crystal & space group & method & result \\
\hline
Zr10ON10 & R3m & PBEsol & calculated bandgap 0.00 eV \\
Mn5Ga2Ge & P4/mmm & r2SCAN & formation energy -0.15 eV per atom \\
Na2ZnSn2As4 & P-4m2 & r²SCAN+rVV10 & formation energy -0.31 eV per atom \\
BaFe2Al9 & P6/mmm & r2SCAN & modulus of rigidity (G) 50 GPa; E 124 GPa \\